Simulation summary

| formula | space group | case | theory | remark | result |
|---|---|---|---|---|---|
| amorphous GaZnO_x (Ga/Zn = 1/2) | - | Ga atom (bonded to 4 O; 2.56 Å from the defect) at interstitial H (charge -1; as a hydroxyl; nearest metals Zn at 2.4 Å, Ga at 2.6 Å, Zn at 2.6 Å, Ga at 2.6 Å and Zn at 3.0 Å) | r²SCAN | not checked against measurements; a learned potential made the glass; metals trap two of the electrons, and in HSE06 such forms are almost never as stable as charge +1; without the cell's charged background, about 0.2 eV higher per unit of positive charge; with the core hole its sign may differ | Ga 1s binding energy shift in the initial-state approximation, relative to the Ga mean in the pristine film 0.29 eV; initial-state contribution to the Ga 1s binding energy shift, referenced to the same atom with no defect present 0.07 eV |
| zinc-blende Si₀.₅Ge₀.₅ | F-43m | (V_Ge–V_Ge) defect complex, chemically ordered alloy, total spin moment of 0 μ_B in the 0 charge state and 1 μ_B in the -1 charge state | r²SCAN | the same atoms are lower as another defect; the spin is unsure; may be a broken-symmetry spin state; such values missed their lab check | spectral width of the emission at T = 0 K (e⁻ capture, initial q = 0) 0.10 eV; PL FWHM (0 K, hole capture, initial charge -1) 0.06 eV |
| HfSiO4 | I41/amd | Al on Si's site next to B on Si's site, in its lowest form at each charge | HSE | not checked against measurements | defect relaxation volume for q = 0 3.6 Å3; slope of the defect formation energy versus biaxial strain in the (001) plane (tensile positive) for charge state 0 -13 meV/%; dE_f/dε for uniaxial stress ∥ [100] (ε > 0 in tension, q = 0, min. over orientations) -71 meV/%; dE_f/dε for uniaxial stress ∥ [100] (ε > 0 in tension, q = 0, max. over orientations) 59 meV/% |
| aqueous conversion of [Co(C3H4N2)2(OH)(H2O)2]⁺ (trigonal bipyramidal, quartet, ligand bound by 2 ring N, protonated at ring N ×2) to [Co(C3H4N2)2(OH)(H2O)]⁺ (tetrahedral, quartet, ligand bound by 2 ring N, protonated at ring N ×2) | - | balanced by liquid water; ligand, in any protonation state: imidazole | PBE0-D3(BJ)/SMD//B3LYP-D4 with no outer waters | not checked against measurements | standard Gibbs energy change (ΔG°, 25 °C) -13.0 kJ/mol |
| Cd_B-doped cubic BN (F-43m) at 6.25% B-site occupancy (5.3×10^21 cm^-3) | - | periodic charge-neutral doping, pristine r2SCAN lattice constants, SOC not included | TASK on r2SCAN geometries | not checked against measurements; its carriers are neither clearly free nor bound; the valence band edge is ill-defined | doping-induced shift of the lowest level of the split valence band edge (majority spin) -0.907 eV; majority-spin spectral weight of the lowest VBM sublevel 43 %; ΔE on doping, 2nd-lowest split VBM level (majority spin) 0.629 eV; majority-spin spectral weight of the second-lowest level of the split valence band edge 43 % |
| the reaction SiH3OCH3* → CH3O* + SiH3* on Si-terminated ZrSi2(021) (axes c < a < b) | - | - | harmonic transition-state theory on RPBE//rev-vdW-DF2 | - | log10 k_b (s⁻¹ per site, unit coverages) at 300 °C -1.0; log10 of the reactive sticking probability at 300 °C -8.1 |
| the aqueous cleavage of the Si-O bond of Si(OH)3-OH by OH⁻ | - | 2 further explicit waters, etchant at 1 mol/L, associative path | ωB97M-V/C-PCM//B3LYP-D4 | this method missed its lab check; the change with temperature is unreliable | per-bond log10 TST rate (rate in s⁻¹) for 1 M etchant at T = 80 °C 6.3 |
| Si₂N₂O | Cmc2₁ | Mn_Si, charge -1, spin 2, about C1 symmetry, nucleus: Si with 1 O at 1.64 Å and 3 N at 1.67 to 1.74 Å, 3.13 Å from the atom with the most spin | HSE | the isotropic part lacks core polarization | weakest principal silicon-29 hyperfine coupling -3.95 MHz; median-magnitude eigenvalue of A(²⁹Si) -4.43 MHz; largest-magnitude principal value of the ²⁹Si hyperfine tensor -5.79 MHz |
| CH₃OH* + Br* → CH₃O* + HBr* on Mo(321) (6.3 Br/nm² precoverage) | - | lateral cell area: 1.11 nm² | rev-vdW-DF2 | - | O–H distance in the transition state, breaking bond 1.15 angstrom; hydrogen-bromine distance in the activated complex (bond being formed) 1.76 angstrom; rigid-slab imaginary frequency at the first-order saddle point, given as a positive number 45 cm-1; net Bader charge of the adsorbate at the transition state -0.64 e; ZPE difference between transition state and initial state -0.09 eV |
| AlSb (F-43m) with Te on 1.56% of the Sb sites (2.7×10²⁰ cm⁻³) | - | periodic array of neutral dopants, at the undoped r2SCAN+rVV10 lattice, no spin-orbit coupling | TASK on r2SCAN geometries | not checked against measurements | host-core-aligned shift of the valence band maximum (VBM) with doping -0.025 eV; unfolded spectral weight of the valence band maximum 98 %; percentage contribution of tellurium to the valence band maximum (VBM) 0.5 %; doping-induced conduction band edge shift (aligned at the host cores) -0.050 eV; unfolded spectral weight of the conduction band minimum 94 %; Te character of the CBM 2.9 % |
| Ge:V (Fd-3m, [V] = 6.8×10²⁰ cm⁻³, 1.56% of Ge sites) | - | periodic charge-neutral doping, pristine r2SCAN lattice constants, SOC not included, using the L-valley conduction band edge | TASK on r2SCAN geometries | the same calculation in HSE06 missed its lab check | absorption-edge upshift ΔE (undoped host + jellium, same hole concentration p) 0.668 eV; conductivity effective mass of the undoped host with an equal hole concentration in jellium 0.268 mₑ; bare plasma energy of the undoped host with the same number of holes in jellium 1.87 eV |
| reaction AlCl3* → AlCl2* + Cl* on Al-terminated θ-CuAl2(001) precovered with 2.2 dmap per nm² | - | 1.83 nm² cell, dmap: 1-dimethylamino-2-propoxide | rev-vdW-DF2 | the layer rearranges into a higher form than its reference, and a lower one may exist | Al–Cl distance in the transition state, breaking bond 3.47 angstrom; rigid-slab imaginary frequency at the first-order saddle point, given as a positive number 47 cm-1; net Bader charge of the adsorbate at the transition state -1.69 e; ZPE difference between transition state and initial state -0.01 eV |
| Si(100)-(2×1):H (one H per dimer atom) | - | reaction Si-H* + Cu(hfac)(vtms) → Si-Cu(vtms)* + Hhfac (ligand exchange on a hydrogen-ended surface; vtms = vinyltrimethylsilane), lateral cell size 1.18 nm² | r2SCAN+rVV10 | not checked against measurements | overall energy barrier including desorption (largest rise from any state to a subsequent one) 1.61 eV |
| a-SiO₂ (4.1 OH/nm²) | - | reaction O-H* + Ta(NMe2)5 → O-Ta(NMe2)4* + HNMe2 (first ligand exchange), lateral cell size 1.45 nm² | HSE06-D3(BJ)//r2SCAN+rVV10 | not checked against measurements; one patch of a glass that a learned potential made | reactant adsorption energy (negative if bound) -1.28 eV; E_rxn (non-interacting reactants to non-interacting products) -1.65 eV; net energy change from isolated reactants to isolated products at the most favorable site examined -2.12 eV; ΔE_rxn from separated reactants to products still adsorbed on the surface -1.86 eV; energy required to desorb the gaseous product 0.21 eV |
| interstitial C near the interface of SiO2 on 4H-SiC(1-100) | - | 0.6 Å into the amorphous SiO2 from interface 2, bonded to 1 C + 1 O at charge +2, bonded to 1 C + 2 Si at charge -2 | r²SCAN | one site in one model; one charge is only metastable; not converged with the cell's size; the same calculation in HSE06 missed its lab check | E(-1/-2) − E_V in terms of the 4H-SiC valence band edge 2.81 eV |
| oxygen interstitial defect in amorphous In-Ga-Zn oxide of metal composition In:Ga:Zn = 5:1:6 | - | at a site where it rests at charge 0 as a peroxide ion, with O bonded to In at 2.17 Å, Zn at 2.21 Å, In at 2.55 Å, and O bonded to In at 2.13 Å, In at 2.38 Å, In at 2.41 Å | DD-PBE0 | a learned potential made the glass; not checked against measurements, and a related check on crystals missed; a single hole may be bound too weakly; one site in one model; a lower form of another sort isn't counted | effective U of the defect -1.34 eV |
| monoclinic (P21/c) Hf0.5Zr0.5O2 with Ca on 3.12% of the cation sites and W on 3.12% of the cation sites | - | stress-free, one quasi-random Hf15Zr15CaWO64 cell | r2SCAN+rVV10 | not checked against measurements | average ion-clamped dielectric constant ε_∞ 4.79 |
| single Cl adatom on the Rh(111) surface | - | - | transition-state theory on PBEsol | the same calculation in r2SCAN+rVV10 missed its lab check on barriers | jump rate per path along the easiest diffusion direction at 25 °C 1.5e+09 s⁻¹; jump rate per path along the easiest diffusion direction at 100 °C 7.1e+09 s⁻¹; jump rate per path along the easiest diffusion direction at 250 °C 4.3e+10 s⁻¹; jump rate per path along the easiest diffusion direction at 400 °C 1.2e+11 s⁻¹ |
| bare monoclinic HfO2(-111) | - | Cl atom (in Cl3Si; bonded to Si, and to Hf of the surface; Cl-Si 2.22 Å, Cl-surface Hf 2.67 Å) of the adsorbed product of the step SiCl3* → SiCl2* + Cl* (earlier: Si2Cl6 dissociates at its bond to SiCl3; SiCl3 = trichlorosilyl), coverage 0.76 per nm² | r2SCAN ΔSCF on r2SCAN+rVV10 geometries | not checked against measurements; the product may have lower forms | Cl 2p3/2 BE shift (reference: Cl attached to Si in Si₂Cl₆ vapor) -1.75 eV; initial-state term of ΔE_B(Cl 2p3/2) relative to Cl attached to Si in Si₂Cl₆ gas -0.26 eV; final-state component ΔE_final of the Cl 2p3/2 shift from Cl bonded to Si in Si₂Cl₆ gas -1.49 eV |
| β-Si₃N₄(0001) functionalized with NH₂ at 6.0/nm² and NH at 6.0/nm² | - | band of the Si-C stretch of CH3 bonded to Si (mixed with the skeletal bend at Si bonded to C and three N; symmetric Si-N stretch of NH bonded to two Si; the higher in wavenumber of 2 such; one mode per cell) at the reacting site after the step N-H* + SiMe2(NMe2)2 → N-SiMe(NMe2)2* + CH4, A_cell = 1.5 nm² | GGA-PBEsol | such values missed their lab check in r2SCAN+rVV10; the product may have lower forms | ω_harm 737 cm-1 |
| TiAlN₂ | I4₁/amd | Cr_Al, alloy with an ordered atomic arrangement | r²SCAN | - | Bader charge on Cr 1.47 e; magnetic moment on the Cr atom 2.06 μB; trace of the relaxation volume tensor 0.6 Å3; nearest Cr–N separation 2.04 angstrom |
| Si-Ge bond breaking by H2O in the water-solvated SiH₂(GeH₃)-GeH₃ cluster model of SiGe | - | 1 further explicit water, in pure water, an alternative to the lowest path found, direct path with no adduct | LC-ωPBE-D3(BJ)/SMD//B3LYP-D4 | this method missed its lab check; ωB97M-V's barriers for Ge and SiGe are far above those from measured etch rates | maximum Gibbs energy rise from the reactants or any minimum to a later transition state at 25 °C 164.9 kJ/mol |
| clean Cu₂O(111) surface | - | etch step HBr(g) → Br (on 1 Cu) + H (on 1 O), with the surface's Cu-Cu formed, and Cu-Cu parted (HBr splitting its H-Br bond, starting over Cu and O), 1.24 nm² slab model | HSE06-D3(BJ)//r2SCAN+rVV10 | the surface is metastable, as it has a lower form | computed HOMO–LUMO gap of the thin slab before the step, including surface states 2.05 eV; position of the slab's highest filled level prior to reaction, with the vacuum level set to zero -5.84 eV; lowest unoccupied level of the slab relative to the vacuum level before reaction -3.79 eV; computed electronic gap of the thin slab model with surface-bound products, counting surface states 1.94 eV |
| amorphous In-Ga-Zn oxide (In:Ga:Zn = 3:1:2) | - | O atom (bonded to 1 In, 1 Ga and 1 Zn; 2.11 Å from the defect) at interstitial H (charge +1; as a hydroxyl; nearest metals Zn at 2.4 Å, Zn at 2.5 Å, Zn at 2.7 Å, Zn at 2.8 Å and Ga at 3.1 Å) | HSE06 on r2SCAN geometries | such values missed their lab check; a learned potential made the glass | nuclear quadrupole coupling constant C_Q of ¹⁷O 4.59 MHz |
| non-crystalline In–Ga–Zn oxide with [In]:[Ga]:[Zn] = 3:1:1 | - | O atom (bonded to 2 In, 1 Ga and 1 Zn; 2.71 Å from the defect) at interstitial H (charge -1; as a hydroxyl; nearest metals Zn at 2.3 Å, In at 2.4 Å, In at 2.5 Å, In at 3.0 Å and In at 3.2 Å) | r²SCAN | not checked against measurements; a learned potential made the glass; it may ionize in a larger cell; metals trap two of the electrons, and in HSE06 such forms are almost never as stable as charge +1; without the cell's charged background, about 0.2 eV higher per unit of positive charge; with the core hole its sign may differ | O 1s binding energy shift in the initial-state approximation, relative to the O mean in the pristine film 0.21 eV; initial-state contribution to the O 1s binding energy shift, referenced to the same atom with no defect present -0.08 eV |
| amorphous SiO₂ on an amorphous InGaZnO₄ substrate (structural model 2) | - | added F atom (bonded to 1 Ga at 1.85 Å; 4.0 Å into the amorphous InGaZnO4 from the interface) at an O vacancy with added F (charge +1; 4.0 Å into the amorphous InGaZnO4 from the interface) in a stack | HSE06 ΔSCF | atoms' shifts narrowly missed their lab check; one small model of the interface; includes a wider rearrangement of the stack; atoms move off their sites | F 1s core-level binding energy referenced to the a-InGaZnO₄ VBM (calibrated against one experimental line) 682.30 eV |
| pristine GaP(110) | - | reaction GaCl(g) → GaCl* (adsorption of a growth species), lateral cell size 1.25 nm² | HSE06-D3(BJ)//r2SCAN+rVV10 | not checked against measurements | adsorption energy, E_ads < 0 for a bound state -1.63 eV |
| the aqueous cleavage of the Si-C bond of Si(OH)3-C6H5 (a cluster model of a low-k film, as made or after a plasma) by acid hydrolysis with H3O⁺ | - | 3 further explicit waters, etchant at 1 mol/L, direct path with no adduct | ωB97M-V/C-PCM//B3LYP-D4 | this method missed its lab check; probably too high, as the hydronium must stay beside the bond | G_rel of the reactant complex (RC) at 25 °C, with the infinitely separated reactants set to zero 26.0 kJ/mol; free energy of TS1 (H transfer) relative to isolated reactants at 25 °C 127.0 kJ/mol; free energy ΔG_int at 25 °C of the reaction intermediate prior to bond scission relative to the free reactants 86.2 kJ/mol; Gibbs energy of the second transition state relative to the separated reactants (Si-O forms and Si-C breaks, 25 °C) 94.2 kJ/mol; relative Gibbs energy of the post-reaction complex (25 °C, separated reactants as zero) -46.4 kJ/mol |
| Mo₃Al | Pm-3n | Heᵢ, another low-energy site, He coordinated by 3 Mo and 1 Al, 1.68 Å from the closest ideal Al lattice site | PBEsol on rescaled r2SCAN geometries | not checked against measurements | energy above the r2SCAN ground-state configuration (He coordinated by 3 Mo and 2 Al, ZPE not included) 0.21 eV |
| P_Al at the CSL interface between Al₃Sc(111) and 3C-SiC(111) with Si termination of the 3C-SiC | - | area per solute 1.16 nm², supercell with 4:13 surface cells, rotation angle 13.9°, in-plane strains in SiC of 4.1% and 4.1% | r²SCAN | not checked against measurements; an idealized interface, with no sites tried inside the SiC; the conductor would break within itself first; includes a transfer of charge that parted faces wouldn't have | surface segregation energy from a substitutional site in bulk Al₃Sc to the SiC fracture surface (negative if favorable) -0.92 eV |
| clean Pd(111) | - | O atom (bonded to 3 Pd of the surface) of reacted O3 (split into O2 (on Pd) and O (on Pd)), at a coverage of 0.95/nm² | r2SCAN ΔSCF on r2SCAN+rVV10 geometries | other products may be lower | O 1s core-level binding energy relative to E_F (calibrated against one experimental peak) 529.41 eV |
| MgF₂ surface with (110) orientation | - | reaction Mg* + F* + CF3COOH(g) → Mg(CF3COO)* + HF(g) at a top Mg atom (originally bonded to 5 F), A = 1.58 nm² per surface cell | RPBE//r2SCAN+rVV10 | not checked against measurements | reaction energy of ligand uptake 0.11 eV |